DFT results

With r²SCAN, we obtain for tetragonal intermetallic ZrCrAl5 (space group P4/mmm) an unscreened intraband plasma energy of 5.02 eV, a lowest bare plasma energy over all polarisations of 4.77 eV, a first (lowest) plasmon energy of 16.51 eV, a solar absorptance at zero transmittance of 45 %, a visible light transmittance of a 10 nm film of 27 % and a hyperbolic spectral bandwidth Δ(ħω) of 0.00 eV. With r²SCAN, we obtain for orthorhombic potassium silver fluoride (K3Ag2F7) (space group Ccce) an unscreened intraband plasma energy of 2.44 eV, a lowest bare plasma energy over all polarisations of 0.06 eV, a first (lowest) plasmon energy of 2.31 eV, a transparency window width above the plasmon energy of 8.42 eV, a Q_LSP (−ε′/ε″) at 633 nm of 2.2 and a solar absorptance at zero transmittance of 42 %. Calculations on orthorhombic intermetallic Dy6Ni2Ga (space group Immm) with r²SCAN yield an unscreened intraband plasma energy of 1.88 eV, a lowest bare plasma energy over all polarisations of 1.54 eV, a first (lowest) plasmon energy of 13.30 eV, a Q_LSP (−ε′/ε″) at 633 nm of 0.20, a solar absorptance at zero transmittance of 42 % and a visible light transmittance of a 10 nm film of 26 %. Calculations on hexagonal intermetallic DyAgSn (space group P63mc) with r²SCAN yield an unscreened intraband plasma energy of 1.91 eV, a lowest bare plasma energy over all polarisations of 1.33 eV, a first (lowest) plasmon energy of 13.10 eV, a solar absorptance at zero transmittance of 50 %, a visible light transmittance of a 10 nm film of 18 % and a hyperbolic spectral bandwidth Δ(ħω) of 0.02 eV. With r²SCAN, we obtain for monoclinic intermetallic Cu6ZnGa2 (space group C2/m) an unscreened intraband plasma energy of 8.38 eV, a lowest bare plasma energy over all polarisations of 7.54 eV, a first (lowest) plasmon energy of 14.79 eV, a Q_LSP (−ε′/ε″) at 633 nm of 1.1, a solar absorptance at zero transmittance of 22 % and a visible light transmittance of a 10 nm film of 32 %. Calculations on Ca5Mg2Ga (space group Pbam) with r²SCAN yield an unscreened intraband plasma energy of 2.83 eV, a lowest bare plasma energy over all polarisations of 2.64 eV, a first (lowest) plasmon energy of 9.92 eV, a Q_LSP (−ε′/ε″) at 633 nm of 1.2, a solar absorptance at zero transmittance of 29 % and a visible light transmittance of a 10 nm film of 48 %. Calculations on cubic intermetallic V6CoGa (space group Pm-3) with r²SCAN yield an unscreened intraband plasma energy of 3.12 eV, a first (lowest) plasmon energy of 20.16 eV, a Q_LSP (−ε′/ε″) at 633 nm of 0.32, a solar absorptance at zero transmittance of 32 %, a visible light transmittance of a 10 nm film of 14 % and a mean imaginary dielectric constant ε₂ due to interband transitions at wavelengths of 800 to 2500 nm of 65. With r²SCAN, we obtain for orthorhombic intermetallic Sc11Pt4Al9 (space group Cmmm) an unscreened intraband plasma energy of 2.98 eV, a lowest bare plasma energy over all polarisations of 1.67 eV, a first (lowest) plasmon energy of 13.74 eV, a Q_LSP (−ε′/ε″) at 633 nm of 0.00, a solar absorptance at zero transmittance of 42 % and a visible light transmittance of a 10 nm film of 21 %. Calculations on orthorhombic intermetallic BaSr5In6 (space group Cmmm) with r²SCAN yield an unscreened intraband plasma energy of 4.63 eV, a lowest bare plasma energy over all polarisations of 3.76 eV, a first (lowest) plasmon energy of 9.87 eV, a Q_LSP (−ε′/ε″) at 633 nm of 0.56, a solar absorptance at zero transmittance of 35 % and a visible light transmittance of a 10 nm film of 33 %. Calculations on tetragonal intermetallic ZrPdPtZn (space group I-4m2) with r²SCAN yield an unscreened intraband plasma energy of 2.47 eV, a lowest bare plasma energy over all polarisations of 1.72 eV, a first (lowest) plasmon energy of 13.14 eV, a solar absorptance at zero transmittance of 45 %, a visible light transmittance of a 10 nm film of 20 % and a hyperbolic spectral bandwidth Δ(ħω) of 0.00 eV. Calculations on cubic nickel copper carbide (Ni3CuC) (space group Pm-3m) with r²SCAN yield an unscreened intraband plasma energy of 3.41 eV, a first (lowest) plasmon energy of 16.37 eV, a Q_LSP (−ε′/ε″) at 633 nm of 0.06, a solar absorptance at zero transmittance of 40 %, a visible light transmittance of a 10 nm film of 28 % and a mean imaginary dielectric constant ε₂ due to interband transitions at wavelengths of 800 to 2500 nm of 48. With r²SCAN, we obtain for tetragonal intermetallic Y5AuGa2 (space group I4/mcm) an unscreened intraband plasma energy of 1.80 eV, a lowest bare plasma energy over all polarisations of 1.50 eV, a first (lowest) plasmon energy of 13.19 eV, a Q_LSP (−ε′/ε″) at 633 nm of 0.58, a solar absorptance at zero transmittance of 43 % and a visible light transmittance of a 10 nm film of 43 %. With r²SCAN, we obtain for Zr2Ni4GaSb (space group P-3m1) an unscreened intraband plasma energy of 3.57 eV, a lowest bare plasma energy over all polarisations of 1.79 eV, a first (lowest) plasmon energy of 15.72 eV, a solar absorptance at zero transmittance of 50 %, a visible light transmittance of a 10 nm film of 23 % and a hyperbolic spectral bandwidth Δ(ħω) of 0.13 eV. With r²SCAN, we obtain for YCuAgAl (space group F-43m) an unscreened intraband plasma energy of 4.97 eV, a first (lowest) plasmon energy of 13.25 eV, a solar absorptance at zero transmittance of 44 %, a visible light transmittance of a 10 nm film of 25 % and a mean imaginary dielectric constant ε₂ due to interband transitions at wavelengths of 800 to 2500 nm of 22. Calculations on tetragonal intermetallic Y2CuGa (space group P4/mmm) with r²SCAN yield an unscreened intraband plasma energy of 3.99 eV, a lowest bare plasma energy over all polarisations of 3.88 eV, a first (lowest) plasmon energy of 13.18 eV, a Q_LSP (−ε′/ε″) at 633 nm of 0.13, a solar absorptance at zero transmittance of 45 % and a visible light transmittance of a 10 nm film of 28 %. With r²SCAN, we obtain for orthorhombic barium silver germanide (BaAgGe) (space group Imm2) an unscreened intraband plasma energy of 2.01 eV, a lowest bare plasma energy over all polarisations of 1.65 eV, a first (lowest) plasmon energy of 10.07 eV, a solar absorptance at zero transmittance of 53 %, a visible light transmittance of a 10 nm film of 23 % and a hyperbolic spectral bandwidth Δ(ħω) of 0.00 eV. With r²SCAN, we obtain for orthorhombic intermetallic Cu3Sn (space group Cmcm) an unscreened intraband plasma energy of 6.60 eV, a lowest bare plasma energy over all polarisations of 6.07 eV, a first (lowest) plasmon energy of 15.04 eV, a Q_LSP (−ε′/ε″) at 633 nm of 0.02, a solar absorptance at zero transmittance of 30 % and a visible light transmittance of a 10 nm film of 22 %. With r²SCAN, we obtain for orthorhombic intermetallic Ca2Pd5Pt5 (space group Pmmm) an unscreened intraband plasma energy of 4.61 eV, a lowest bare plasma energy over all polarisations of 3.92 eV, a first (lowest) plasmon energy of 7.20 eV, a Q_LSP (−ε′/ε″) at 633 nm of 0.55, a solar absorptance at zero transmittance of 31 % and a visible light transmittance of a 10 nm film of 23 %. With r²SCAN, we obtain for orthorhombic Sc3IrGa2AlGe2 (space group Amm2) an unscreened intraband plasma energy of 2.83 eV, a lowest bare plasma energy over all polarisations of 2.69 eV, a first (lowest) plasmon energy of 16.32 eV, a solar absorptance at zero transmittance of 52 %, a visible light transmittance of a 10 nm film of 21 % and a hyperbolic spectral bandwidth Δ(ħω) of 0.00 eV. Calculations on SrPd6As4 (space group P-6m2) with r²SCAN yield an unscreened intraband plasma energy of 3.63 eV, a lowest bare plasma energy over all polarisations of 3.29 eV, a first (lowest) plasmon energy of 15.68 eV, a Q_LSP (−ε′/ε″) at 633 nm of 0.40, a solar absorptance at zero transmittance of 41 % and a visible light transmittance of a 10 nm film of 39 %. Calculations on Y2PdTe (space group R-3m) with r²SCAN+rVV10 yield an unscreened intraband plasma energy of 2.99 eV, a lowest bare plasma energy over all polarisations of 2.85 eV, a first (lowest) plasmon energy of 4.22 eV, a transparency window width above the plasmon energy of 0.00 eV, a solar absorptance at zero transmittance of 54 % and a visible light transmittance of a 10 nm film of 57 %. With r²SCAN, we obtain for tetragonal dysprosium osmium silicide (DyOs2Si2) (space group I4/mmm) an unscreened intraband plasma energy of 4.85 eV, a lowest bare plasma energy over all polarisations of 4.41 eV, a first (lowest) plasmon energy of 21.07 eV, a solar absorptance at zero transmittance of 47 %, a visible light transmittance of a 10 nm film of 45 % and a hyperbolic spectral bandwidth Δ(ħω) of 0.00 eV. With r²SCAN, we obtain for tetragonal intermetallic ScTiIr2 (space group P4/mmm) an unscreened intraband plasma energy of 4.85 eV, a lowest bare plasma energy over all polarisations of 3.57 eV, a first (lowest) plasmon energy of 13.14 eV, a solar absorptance at zero transmittance of 44 %, a visible light transmittance of a 10 nm film of 18 % and a hyperbolic spectral bandwidth Δ(ħω) of 0.00 eV. With r²SCAN, we obtain for monoclinic intermetallic HfAg5 (space group C2/m) an unscreened intraband plasma energy of 4.76 eV, a lowest bare plasma energy over all polarisations of 4.07 eV, a first (lowest) plasmon energy of 9.47 eV, a Q_LSP (−ε′/ε″) at 633 nm of 0.01, a solar absorptance at zero transmittance of 43 % and a visible light transmittance of a 10 nm film of 34 %.